compound, symmetry, system, functional, result
CuNi3Co4, P2/m, "+2% strain along the [010] axis, no transverse cell relaxation", PBEsol, magnetic moment 1.1 μB/atom
Cs3O4F, I4/mmm, at p = 4 GPa, PBEsol, density of states within about 0.2 eV of the Fermi level 1.125 states/eV per atom